Calculated properties

ordered Ca3Sn0.5Si0.5O [P4/mmm] (-2.4% biaxial strain in the (110) plane) was studied in DFT (PBEsol), where its computed bandgap equals 0.0 eV.

C12H4I4Se2S4 [P-1] was studied in HSE06+D3(BJ) (remark: doubtful: the gap is so narrow that the bands may be inverted), where its mh* (harmonic average over directions) equals 0.885 m0.

Sb3ScSe6 [R-3m] was studied in r²SCAN+rVV10, where its ρ equals 5.521 g cm⁻³, its average nearest-neighbor distance equals 2.778 Å, its unit-cell parameter a equals 3.988 Å and its unit-cell parameter c equals 115.8 Å.

Within mBJ, Bi2GeTe4 [R-3m] (-3.6% uniaxial strain along [11-20]) is found to have a computed bandgap of 0.8 eV. In experiments on unstrained Bi2GeTe4 (R-3m), the band gap is 0.18 eV.